According to DFT-PBEsol, a triangular Ir_15 island on the (111) face of iridium (Ir) (Fm3̄m) (unreconstructed, monolayer-high, unfaulted stacking, 6×6 supercell, A-type step edges (square microfacets)) has a lowering of its energy by relaxation of 1.62 eV, a mean bond length within the island of 2.631 Å and a mean height above the clean terrace of 2.13 Å.